DFT results

BiSF, O on the S site in a sheet, 25% O-doped
functional: MS0
remark: doubtful
ionization potential (IP): 7.11 eV

Zn3PtY3Si2(10-10) (P-62m), 11.7 Å thick film
functional: PBEsol
surface energy per unit area: 1.55 J/m²

Au2Zr(100) (I4/mmm), 3.5 Å thick film
functional: r2SCAN
surface energy per unit area: 1.71 J/m²

PuB12 (Fm-3m), (001) surface, 7.4 Å film
functional: HSE06
calculated band gap E_g: 0.00 eV

Pd2CeSi2(100) (I4/mmm), 4.1 Å thick film
functional: PBEsol+SOC
surface energy per unit area: 1.68 J/m²

Al4CoRu3, film, in (100) orientation,, roughly 8 Å in thickness, a {110} face of the cubic parent, outermost aluminum substituted with nickel
functional: PBEsol
remark: doubtful
DOS near E_F (about ±0.2 eV): 1.423 states/eV per atom
spin polarisation near the Fermi level: 0.53 %
largest atomic spin magnetic moment: 1.470 μ_B

SbVO4 (I41md), neutral Sb vacancy, 24-atom cell
functional: AK13
calculated maximum gap around the Fermi energy: 0.429 eV
calculated HOMO-LUMO energy gap ΔE_HL: 0.000 eV

Al5Ge (Cmmm), neutral Ge-on-Al antisite defect (site 3 of 3), Al-rich environment, 36 atoms per supercell
functional: PET-OMAD-S (machine-learned potential)
ΔE_f: -0.03 eV

SnAuCa4N2 (Amm2)
functional: PET-MAD-S 1.6 (machine-learned potential)
lowest ω_opt(Γ) (< 0 if imaginary): 54.73 cm-1

SnSi5CGe5 (Cm)
functional: r2SCAN
DOS near E_F (about ±0.4 eV): 0.078 states/eV per atom

Cd2SSe (Pm), Cu on the Cd site (site 1 of 6), substitution level 1/12
functional: r2SCAN
unit cell dimension a: 7.261 Å
lattice constant b: 4.195 Å
unit-cell parameter c: 10.36 Å
average nearest-neighbor distance at the 4-coordinate dopant site: 2.400 Å
relative change in volume per atom: -2.837 %

LaLiGe2 (Pnma), neutral Ge monovacancy (4-fold site), simulation box of 32 atoms
functional: HSE06
DOS near E_F (about ±0.4 eV): 0.237 states/eV per atom

TlK2PO4(100) (Imm2), 14.2 Å thick film
functional: HISS
ionization potential (IP): 6.57 eV

Al2CuAg2 (R3m), neutral Ag monovacancy (next to 9 Ag and 3 Cu), simulation box of 35 atoms
functional: r²SCAN+SOC
DOS near E_F (about ±0.4 eV): 0.295 states/eV per atom

trirutile-type Ta2NiO6, Fe on the Ni site, substitution level 1/4
functional: HISS
remark: doubtful
calculated maximum gap around the Fermi energy: 2.941 eV

AlTi2 (I4/mmm)
functional: PBEsol
DOS near E_F (about ±0.4 eV): 0.912 states/eV per atom

PtSn2HfSe8 (Cm), nanosheet, 2-layer
functional: rev-vdW-DF2
ionization potential (IP): 5.89 eV

GaPO2S2 (P1), neutral Cu interstitial, 36-atom cell, from the pure elements
functional: SCAN+rVV10
remark: doubtful: it includes the strain energy of another functional's geometry
ΔE_f: 2.09 eV

SrN6 (Fddd)
functional: HSE06
calculated maximum gap around the Fermi energy: 5.004 eV
calculated HOMO-LUMO energy gap ΔE_HL: 5.004 eV

PtTe5 (P2/m), (100) surface, 5.1 Å film
functional: r2SCAN
DOS near E_F (about ±0.2 eV): 0.565 states/eV per atom

Al4Zn3MgBa2 (P-4m2), neutral Ba monovacancy, relative to the pure elements, supercell of 30 atoms
functional: PBEsol
ΔE_f: 3.31 eV

Sc2Sr2O5 (C2/m), neutral O interstitial, relative to the pure elements, supercell of 36 atoms
functional: HSE06
ΔE_f: -0.12 eV

PdFeSc2 (P4/mmm)
functional: r2SCAN
atomic volume: 16.3 Å³ per atom

Ag3Pt2(101) (I4/mmm), 11.0 Å thick film
functional: HSE06
vacuum work function: 4.71 eV